1. zincblende Ge0.5Si0.5 [F-43m], Sr replacing Si (SrSi), ordered model, neutral, Sr relaxed off the site, like an interstitial beside a vacancy, 1e20 defects/cm³: r2SCAN + T-matrix and Boltzmann transport (remark: this method missed its lab check; rough, as its electronic state depends on the k-points; the real, disordered material conducts heat much less well; rough, as an atom is too loosely held to be harmonic; sensitive to a small gap between the defect's levels) relative decrease in lattice thermal conductivity κL at room temperature 79 %, 1/κ_defective − 1/κ_pristine at room temperature 30 m K/kW
2. gallium nitride, Sb replacing Ga (SbGa), charge +1, 1 unpaired electron, no free-carrier scattering, 1e20 defects/cm³, averaged over directions: r2SCAN + T-matrix and Boltzmann transport (remark: this method missed its lab check on dopants that give free carriers; the defect's scattering is probably a little low; leaves out scattering by the defect's spin or reorientation) relative decrease in lattice thermal conductivity κL at room temperature 72 %, 1/κ_defective − 1/κ_pristine at room temperature 11 m K/kW
3. beta-gallium oxide [C2/m], S replacing O (SO), threefold (two octahedral Ga neighbors) O site, charge +2, S relaxed off the site, no free-carrier scattering, 1e20 defects/cm³, averaged over directions: HSE06 (partly with r2SCAN force constants) + T-matrix and Boltzmann transport (remark: the same calculation in r2SCAN missed its lab check on dopants that give free carriers; the defect's scattering is probably a little low; probably a little high, from the phonon mesh) relative decrease in lattice thermal conductivity κL at room temperature 19 %, 1/κ_defective − 1/κ_pristine at room temperature 15 m K/kW
4. silicon, K at a substitutional site (KSi), neutral, 1 unpaired electron, K relaxed off the site, 1e20 defects/cm³: HSE06 (partly with r2SCAN force constants) + T-matrix and Boltzmann transport (remark: the same calculation in r2SCAN missed its lab check; leaves out scattering by the defect's spin or reorientation; from a small supercell, whose images affect the defect strongly; rough, as an atom is too loosely held to be harmonic) relative decrease in lattice thermal conductivity κL at room temperature 68 %, 1/κ_defective − 1/κ_pristine at room temperature 12 m K/kW
5. monoclinic zirconia [P21/c], Ge replacing Zr (GeZr), neutral, 1e20 defects/cm³, averaged over directions: HSE06 (partly with r2SCAN force constants) + T-matrix and Boltzmann transport (remark: the same calculation in r2SCAN missed its lab check; the host's anharmonic force constants fit less well than usual) relative decrease in lattice thermal conductivity κL at room temperature 13 %, 1/κ_defective − 1/κ_pristine at room temperature 15 m K/kW
6. 4H-silicon carbide, N interstitial (N_i), 4H polytype, charge -1, no free-carrier scattering, 1e20 defects/cm³, averaged over directions: HSE06 (partly with r2SCAN force constants) + T-matrix and Boltzmann transport (remark: the same calculation in r2SCAN missed its lab check on dopants that give free carriers; the defect's scattering is probably a little low; from a small supercell, whose images affect the defect strongly) relative decrease in lattice thermal conductivity κL at room temperature 62 %, 1/κ_defective − 1/κ_pristine at room temperature 3.4 m K/kW
7. cassiterite (tin dioxide), Fe interstitial (Fe_i), charge +2, 4 unpaired electrons, no free-carrier scattering, 1e20 defects/cm³, averaged over directions: HSE06 (partly with r2SCAN force constants) + T-matrix and Boltzmann transport (remark: the same calculation in r2SCAN missed its lab check on dopants that give free carriers; the defect's scattering is probably a little low; leaves out scattering by the defect's spin or reorientation) relative decrease in lattice thermal conductivity κL at room temperature 34 %, 1/κ_defective − 1/κ_pristine at room temperature 11 m K/kW
8. zinc selenide, F replacing Se (FSe), charge +1, F relaxed off the site, no free-carrier scattering, 1e20 defects/cm³: PBEsol (partly with r2SCAN force constants) + T-matrix and Boltzmann transport (remark: the same calculation in r2SCAN missed its lab check on dopants that give free carriers; the defect's scattering is probably a little low; rough, as a distortion around the defect is nearly unstable) relative decrease in lattice thermal conductivity κL at room temperature 54 %, 1/κ_defective − 1/κ_pristine at room temperature 65 m K/kW
9. ZB InAs, arsenic-site bromine, charge +2, no free-carrier scattering, 1e20 defects/cm³: PBEsol (partly with r2SCAN force constants) + T-matrix and Boltzmann transport (remark: the same calculation in r2SCAN missed its lab check on dopants that give free carriers; the defect's scattering is probably a little low; the host's gap nearly or wholly closes in this functional) relative decrease in lattice thermal conductivity κL at room temperature 43 %, 1/κ_defective − 1/κ_pristine at room temperature 36 m K/kW
10. zinc oxide, Pd replacing Zn (PdZn), charge +1, 3 unpaired electrons, no free-carrier scattering, 1e20 defects/cm³, averaged over directions: r2SCAN + T-matrix and Boltzmann transport (remark: this method missed its lab check on dopants that give free carriers; the defect's scattering is probably a little low; leaves out scattering by the defect's spin or reorientation) relative decrease in lattice thermal conductivity κL at room temperature 33 %, 1/κ_defective − 1/κ_pristine at room temperature 10 m K/kW
11. α-alumina, Sc replacing Al (ScAl), charge -1, 1 unpaired electron, no free-carrier scattering, 1e20 defects/cm³, averaged over directions: HSE06 (partly with r2SCAN force constants) + T-matrix and Boltzmann transport (remark: the same calculation in r2SCAN missed its lab check on dopants that give free carriers; the defect's scattering is probably a little low; leaves out scattering by the defect's spin or reorientation) relative decrease in lattice thermal conductivity κL at room temperature 22 %, 1/κ_defective − 1/κ_pristine at room temperature 7.4 m K/kW
12. c-indium oxide, Ca replacing In (CaIn), C2-symmetric In site, charge +1, no free-carrier scattering, 1e20 defects/cm³: HSE06 (partly with r2SCAN force constants) + T-matrix and Boltzmann transport (remark: the same calculation in r2SCAN missed its lab check on dopants that give free carriers; the defect's scattering is probably a little low) relative decrease in lattice thermal conductivity κL at room temperature 13 %, 1/κ_defective − 1/κ_pristine at room temperature 12 m K/kW